La3Ni2Cu2Ge2Si2 in Immm | DFT (r2SCAN) | Si 3p orbital occupancy per atom: 3.2 | mean energy of the filled silicon 3p states measured from the Fermi level: -2.83 eV
La5Pt2As in I4/mcm | DFT (r2SCAN) | La 5d orbital occupancy per atom: 2.1 | mean energy of the filled lanthanum 5d states measured from the Fermi level: -2.11 eV | La 4f orbital occupancy per atom: 0.2 | mean energy of the filled lanthanum 4f states measured from the Fermi level: -2.01 eV | Pt 5d orbital occupancy per atom: 8.8 | mean energy of the filled platinum 5d states measured from the Fermi level: -3.71 eV
CoRhSi in P4/nmm | DFT (r2SCAN) | Co 3d orbital occupancy per atom: 7.8 | mean energy of the filled cobalt 3d states measured from the Fermi level: -2.70 eV | Rh 4d orbital occupancy per atom: 8.4 | mean energy of the filled rhodium 4d states measured from the Fermi level: -2.90 eV | Si 3p orbital occupancy per atom: 2.8 | mean energy of the filled silicon 3p states measured from the Fermi level: -4.62 eV
La2MoN4 in P21/c | DFT (r2SCAN) | N 2p orbital occupancy per atom: 3.9 | occupied N 2p band center relative to the valence band maximum: -2.04 eV
Ag8SnTe6 in Pmn21 | r2SCAN+rVV10 | Ag 4d orbital occupancy per atom: 9.9 | occupied Ag 4d band center relative to the valence band maximum: -4.06 eV | Sn 5s orbital occupancy per atom: 1.3 | occupied Sn 5s band center relative to the valence band maximum: -8.34 eV | Sn 5p orbital occupancy per atom: 2.3 | Te 5s orbital occupancy per atom: 1.8
CaCu3Ga2Ta2O12 in Pn-3 | r2SCAN+U | Cu 3d orbital occupancy per atom: 9.2 | occupied Cu 3d band center relative to the valence band maximum: -3.27 eV | Ga 4s orbital occupancy per atom: 0.5 | occupied Ga 4s band center relative to the valence band maximum: -6.39 eV | Ga 4p orbital occupancy per atom: 0.7 | occupied Ga 4p band center relative to the valence band maximum: -4.40 eV
RhPt3Sb4 in P2/m | DFT (r2SCAN) | Sb 5p orbital occupancy per atom: 3.2 | mean energy of the filled antimony 5p states measured from the Fermi level: -4.25 eV
Hf3Rh4Ge2Si2 in Immm | DFT (r2SCAN) | Ge 4p orbital occupancy per atom: 3.0 | mean energy of the filled germanium 4p states measured from the Fermi level: -3.68 eV | Si 3p orbital occupancy per atom: 2.8 | mean energy of the filled silicon 3p states measured from the Fermi level: -4.30 eV
BiZr4N2S in P-6m2 | DFT (r2SCAN) | N 2p orbital occupancy per atom: 4.0 | mean energy of the filled nitrogen 2p states measured from the Fermi level: -5.33 eV | S 3p orbital occupancy per atom: 4.6 | mean energy of the filled sulfur 3p states measured from the Fermi level: -5.44 eV
BaAl2SnS6 in C2/c | r2SCAN+rVV10 | S 3p orbital occupancy per atom: 4.8 | occupied S 3p band center relative to the valence band maximum: -1.93 eV
GaGeAsS in P3m1 | r2SCAN+rVV10 | As 4s orbital occupancy per atom: 1.7 | occupied As 4s band center relative to the valence band maximum: -10.43 eV | As 4p orbital occupancy per atom: 3.4 | occupied As 4p band center relative to the valence band maximum: -3.00 eV | S 3p orbital occupancy per atom: 4.5 | occupied S 3p band center relative to the valence band maximum: -4.19 eV
BaTeSe in Imm2 | r2SCAN+rVV10 | Se 4p orbital occupancy per atom: 5.0 | mean energy of the filled selenium 4p states measured from the Fermi level: -2.59 eV
CaBi2F12 in P-1 | r2SCAN+rVV10 | Bi 6s orbital occupancy per atom: 0.9 | occupied Bi 6s band center relative to the valence band maximum: -7.48 eV | Bi 6p orbital occupancy per atom: 0.8 | occupied Bi 6p band center relative to the valence band maximum: -3.04 eV | F 2p orbital occupancy per atom: 5.6 | occupied F 2p band center relative to the valence band maximum: -1.15 eV
Rb2KTlF6 in P21/c | DFT (r2SCAN) | Tl 6p orbital occupancy per atom: 0.5 | occupied Tl 6p band center relative to the valence band maximum: -1.95 eV | F 2p orbital occupancy per atom: 5.7 | occupied F 2p band center relative to the valence band maximum: -0.96 eV
Tl4Ni7(PO4)6 in Cm | r2SCAN+U | Tl 6s orbital occupancy per atom: 1.8 | occupied Tl 6s band center relative to the valence band maximum: -2.58 eV | Tl 6p orbital occupancy per atom: 0.6 | occupied Tl 6p band center relative to the valence band maximum: -3.75 eV | Ni 3d orbital occupancy per atom: 8.2 | occupied Ni 3d band center relative to the valence band maximum: -2.83 eV
CaYPd2 in P4/mmm | DFT (r2SCAN) | Y 4d orbital occupancy per atom: 2.0 | mean energy of the filled yttrium 4d states measured from the Fermi level: -2.36 eV | Pd 4d orbital occupancy per atom: 9.5 | mean energy of the filled palladium 4d states measured from the Fermi level: -3.16 eV